Calculated properties

Formula; Space group; System; Functional; Remark; Result
Ba2BiSbS6; C2/m; -; DFT (PBE); doubtful; density of electronic states g(E) within roughly 0.2 eV on either side of the Fermi level 0.127 states/eV per atom
copper gallium oxide CuGaO2; I4mm; -; PBE+D3(BJ); -; "density of electronic states g(E) within roughly 0.2 eV on either side of the Fermi level 0.498 states/eV per atom; Fermi velocity averaged over the Fermi surface 3.548 10⁵ m/s"
hafnium niobium nitride HfNbN2; P-6m2; using the HfMoN2 cell parameters; rev-vdW-DF2; -; "density of electronic states g(E) within roughly 0.2 eV on either side of the Fermi level 0.483 states/eV per atom; Fermi velocity averaged over the Fermi surface 5.588 10⁵ m/s"
Ge2BiScO5; P3m1; -; SCAN; -; density of electronic states g(E) within roughly 0.2 eV on either side of the Fermi level 0.218 states/eV per atom
ordered Cd0.25Zn0.75; Pmm2; uniaxial [010] strain of +1.6%, laterally clamped; DFT (PBEsol); doubtful: it relaxed to a cell whose proportions differ from the given one's by over 8%; "density of electronic states g(E) within roughly 0.2 eV on either side of the Fermi level 0.231 states/eV per atom; Fermi velocity averaged over the Fermi surface 9.838 10⁵ m/s; E_strain 1.237 meV atom⁻¹; uniaxial stress (tension positive) 1.286 GPa"
dyscrasite (Ag3Sb); Pmm2; uniaxially strained by -1.6% along [100]; r2SCAN meta-GGA; -; "density of electronic states g(E) within roughly 0.2 eV on either side of the Fermi level 0.299 states/eV per atom; Fermi velocity averaged over the Fermi surface 8.570 10⁵ m/s; E_strain 1.000 meV atom⁻¹; uniaxial stress (tension positive) -1.051 GPa"
full-Heusler Co2FeIn; -; -; DFT (PBE); doubtful; "density of electronic states g(E) within roughly 0.2 eV on either side of the Fermi level 0.369 states/eV per atom; degree of spin polarisation around EF 13.58 %"
Cu3Te2; P4mm; +3% biaxial strain in the (001) plane; DFT (PBE); -; density of electronic states g(E) within roughly 0.2 eV on either side of the Fermi level 0.438 states/eV per atom
Pt3Se4Te2; C2/m; -; DFT (PBEsol); -; density of electronic states g(E) within roughly 0.2 eV on either side of the Fermi level 0.293 states/eV per atom
PbNbO3; Pm-3m; -3.6% biaxial strain in the (001) plane; DFT (PBE); -; density of electronic states g(E) within roughly 0.2 eV on either side of the Fermi level 0.356 states/eV per atom
rock-salt ZrN; Fm-3m; -; DFT (PBEsol); -; density of electronic states g(E) within roughly 0.2 eV on either side of the Fermi level 0.326 states/eV per atom
corundum-type Ti2O3; R-3c; -; GFN1-xTB (tight binding); -; density of electronic states g(E) within roughly 0.2 eV on either side of the Fermi level 1.808 states/eV per atom